GW (G0W0@PBE) run on BaFCl (P4/nmm), (100) biaxial strain, ε = -1.5% finished: theoretical band gap = 7.88 eV
WC run on CaCuSnO4 (I4mm) finished: theoretical band gap = 0.00 eV
HSE06 run on BiSbTe3 (C2) finished: theoretical band gap = 0.35 eV
PBE run on CdHfAs2O8 (I-4m2), -2.4% biaxial strain in the (001) plane finished: theoretical band gap = 2.70 eV